According to BEEF-vdW, Fe substituting for Ru in MgRu2Ge2 (P4/mbm) (1 in 12) has an electronic DOS in a window of about ±0.4 eV centered on the Fermi energy of 0.411 states/eV per atom.
At the HISS+SOC level, a sheet of HfPt2S2Se4 (C2/m) (1 layer) shows an E_vac − E_CBM of 4.3 eV.
According to DFT-HSE06, Ba2PoMnO6 (Fm-3m) (remark: not the ground state) has a computed electronic band gap of 1.2 eV.
According to DFT-HSE06, the (100) Sr2In2O5 surface (C2/m) (19.2 Å thick film) has an ionization potential (IP) of 4.7 eV.
According to DFT-PBEsol, TiWCo4Ni2 (Pmm2) has a computed electronic band gap of 0.0 eV.
At the HSE12s level, the (100) surface of Cu8Ge (I4/mmm) (15.3 Å film) shows a computed electronic band gap of 0.0 eV.
At the DFT-r2SCAN level, the (10-10) surface of MgNi (P63/mmc) (4.3 Å film) shows a computed electronic band gap of 0.0 eV.
According to vdW-DF-cx, a Sb(Si) center (next to 6 Ni and 2 Si) in PtNi3Si4 (P21/m) (on 1 of 16 sublattice sites) (remark: doubtful: it includes the strain energy of another functional's geometry) has an energy of substitution of 1.6 eV.